DFT results

r2SCAN+D3(BJ) run on MoSbBi in I4/mmm finished: bulk modulus = 53 GPa